First-principles data

When La0.5Hf0.28Pb0.22O1.53 glass is calculated with DFT (r2SCAN) (remark: a learned potential made the glass), the static dielectric constant is 24.6.